When the reaction Ru(C6H6)(tmm)* + O* → Ru(cyclo[CCHCHCHCHCH])(tmm)* + OH* on Ru(0001) (tmm: trimethylenemethane) is calculated with RPBE//rev-vdW-DF2 (remark: this method puts whole depositions too far uphill), the Δ_rE for separately adsorbed species is -1.28 eV. We ran optB88-vdW//rev-vdW-DF2 on the reaction Co(NO)* → Co* + NO* on Co/Si-terminated CoSi(100) precovered with 15.4 Si per nm² (1.17 nm² cell) (remark: this method puts whole depositions too far uphill; the surface itself rearranges; the layer rearranges into a higher form than its reference, and a lower one may exist) and found that its Δ_rE for separately adsorbed species is -0.97 eV. We ran r2SCAN+rVV10 on the reaction Mo(cht)(CO)3 → C10H7MoO3* + H* (by C-H scission, on the surface's metal atoms; Mo(cht)(CO)3 = tricarbonyl(cycloheptatriene)molybdenum) at a full inhibitor layer of butanal (bound by butanal → C4H7O* + ½ H2; 5.6 per nm²) on clean TiN(100) (1.78 nm² cell) (remark: not checked against measurements; a product has no bond to the surface, and might desorb) and found that its ΔE_rxn (separated reactants → adsorbed products) is 1.86 eV. When SiHN(CH3)2(a) → N(CH3)2(a) + SiH(a) at the Si-terminated WSi2(112) surface, tetragonal polymorph is calculated with rev-vdW-DF2 (remark: not checked against measurements; the surface itself rearranges), the Δ_rE for separately adsorbed species is -0.02 eV. We ran r2SCAN on r2SCAN+rVV10 geometries on the reaction Si-O + CH3OH → Si-OCH3 + H-O of one molecule with one Si-O bond in methyl-terminated OSG (SiCOH) with Me/Si ≈ 0.67 (Si27C18O45H54 cell) (at one 1.62 Å bond picked as typical, with the attacked Si bonded to 4 O, and the leaving O to 2 Si at an angle of 139° to the bond) (remark: the same calculation in r2SCAN+rVV10 missed its lab check on reaction energies; the glass is a bond-switching model) and found that its E(product) − E(empty glass) − E(free molecule) is 0.40 eV. When transfer of the cyclic CCHCHCHCH ligand from adsorbed Co(cyclo[CCHCHCHCH])(CO)2 to the Co(0001) surface, giving Co(CO)2* and cyclo[CCHCHCHCH]* is calculated with r2SCAN+rVV10//rev-vdW-DF2 (remark: this method puts whole depositions too far uphill; its magnetic state may differ from rev-vdW-DF2's), the Δ_rE for separately adsorbed species is 0.76 eV. We ran optB88-vdW//r2SCAN+rVV10 on the reaction N-H* + HfCl4 → N-HfCl3* + HCl at a full inhibitor layer of acetylacetone (enol) (bound by Hacac + NH2* → C5H7O2* + NH3; 3.4 per nm²) on amorphous Si3N4 with 4.3 NH2 and 4.3 NH per 100 Å² of surface (1.16 nm² cell) (remark: not checked against measurements; its edge-sharing tetrahedra may be unusually reactive; one patch of a glass that a learned potential made; the slab has a lower form) and found that its net reaction energy with reactants and products at infinite separation is 1.11 eV. When the reaction [S]* + Hf(OiPr)4 → OiPr* + [S]Hf(OiPr)3* (Hf(OiPr)4 = tetraisopropoxohafnium) at a full inhibitor layer of butanethiol (bound by BuSH → C4H9* + S* + ½ H2; 2.7 per nm²) on clean tungsten (110) surface (1.48 nm² cell) is calculated with r2SCAN+rVV10 (remark: not checked against measurements), the ΔE_rxn (separated reactants → adsorbed products) is 0.03 eV and the net reaction energy with reactants and products at infinite separation is 4.67 eV.